formula & symmetry & case & theory & work function [eV] \\
\hline
DyIr2Si2 & P4/nmm & (201) surface & r2SCAN meta-GGA & 4.16 \\
tetragonal Cd$_{3}$Zr$_{5}$ (102) & P4/mmm & - & r2SCAN meta-GGA & 3.87 \\
cubic WNb$_{3}$ (111) & Fm$\bar{3}$m & - & r2SCAN meta-GGA & 3.83 \\
tetragonal TlHgLi$_{2}$ (212) & P4/mmm & - & r²SCAN+rVV10 & 3.47 \\
B2 cobalt monoaluminide (211) & Pm$\bar{3}$m & - & r²SCAN+rVV10 & 4.63 \\
cubic ordered In$_{0.75}$Ga$_{0.25}$Bi (100) & P$\bar{4}$3m & - & r²SCAN+rVV10 & 4.24 \\
cubic GaRhLi$_{2}$ (110) & F$\bar{4}$3m & - & r2SCAN meta-GGA & 3.64 \\
Ba5Ga2Bi & I4/mcm & (001) surface & r2SCAN meta-GGA & 2.96 \\
FeAl2O4 & Fd-3m & (100) surface & r2SCAN meta-GGA & 3.84 \\
orthorhombic W$_{3}$B (010) & Cmcm & - & r2SCAN meta-GGA & 4.75 \\
orthorhombic GaZr$_{3}$C (130) & Cmcm & - & r2SCAN meta-GGA & 3.75 \\
orthorhombic CoW$_{2}$B$_{2}$ (112) & Immm & no spin & r2SCAN meta-GGA & 4.97 \\
orthorhombic erbium monosilicide (111) & Cmcm & - & r²SCAN+rVV10 & 3.81 \\
tetragonal NiCoLaAs$_{2}$ (111) & P4/nmm & no spin & r2SCAN meta-GGA & 3.98 \\
ZrTiC & C2/m & (101) surface & r2SCAN meta-GGA & 3.66 \\
tetragonal Sc$_{2}$SiS (001) & I4$_{1}$/amd & - & r²SCAN+rVV10 & 4.23 \\
SrRh2Ga2 & Fddd & (110) surface & r2SCAN meta-GGA & 3.68 \\
tetragonal Ag$_{3}$Mg$_{5}$ (321) & I4/mcm & - & r2SCAN meta-GGA & 3.84 \\
orthorhombic Ga$_{3}$Sr$_{2}$ (010) & Cmcm & - & r²SCAN+rVV10 & 2.63 \\
orthorhombic ZnLa$_{3}$O (130) & Cmcm & - & r2SCAN meta-GGA & 2.67 \\
hexagonal Ru$_{3}$YB$_{2}$ (10$\bar{1}$1) & P6/mmm & - & DFT (PBEsol) & 4.20 \\
inverse perovskite SnLa$_{3}$N (110) & - & - & r2SCAN meta-GGA & 2.26 \\
Ti4AgIn & P4/mmm & (110) surface & r2SCAN meta-GGA & 3.97 \\
Au5Sn4Sb & R-3m & (10-14) surface & r2SCAN meta-GGA & 4.44 \\
orthorhombic NiLa$_{2}$N$_{3}$ (110) & Immm & - & r2SCAN meta-GGA & 3.40 \\
YPd5Al2 & I4/mmm & (100) surface & r2SCAN meta-GGA & 4.31 \\
Ba2Zn3In5 & Ibam & (021) surface & r2SCAN meta-GGA & 3.52 \\
hexagonal CoFe$_{3}$Nb$_{2}$ (21$\bar{3}$0) & P6$_{3}$/mmc & - & r2SCAN meta-GGA & 4.18 \\
tetragonal Al$_{8}$CoZr$_{2}$ (112) & P4/mmm & no spin & r2SCAN meta-GGA & 4.30 \\
A15 Mo3Al & Pm-3n & (211) surface & r2SCAN meta-GGA & 4.26 \\
monoclinic CuHf$_{2}$Si$_{2}$ (31$\bar{1}$) & C2/m & - & r2SCAN meta-GGA & 4.29 \\
Rb2Sb3Te6 & C2/m & (001) surface & r²SCAN+rVV10 & 1.73 \\